First-principles data

[DFT (PBEsol)] Si substituting for Ru at the Σ5 (310)[001] symmetric tilt grain boundary in CsCl-type RuAl, one solute atom per 0.84 nm² (remark: not checked against measurements): ΔE_seg for the lowest-energy segregation site, bulk RuAl substitutional reference (negative = attractive) = -1.66 eV